Calculated properties

Within DFT (r2SCAN), Rb3TlZn2F8 [P-3m1] is found to have a me* (∥ ab) of 0.64 m0 and an electron effective mass along c of 1.0 m0.

HgWO4 [C2/c] was studied in DFT (r2SCAN), where its electron m* at 11° relative to the a axis equals 0.38 m0, its me*[010] equals 1.4 m0 and its me* (11° from c*) equals 2.5 m0.